Simulation summary

Formula & Method & Height of Ni relative to the top atomic plane of the clean surface [Å] & Displacement Δr of Ni from its nominal lattice site [Å] & Minimum Ni–Pt interatomic distance [Å] & Bader charge of the nickel atom [e] & Largest shift in a host atom's position [Å] \\
\hline
Ni in place of one Pt atom in the top plane of the Pt(111) surface & rev-vdW-DF2 & -0.15 & 0.15 & 2.66 & 0.36 & 0.03 \\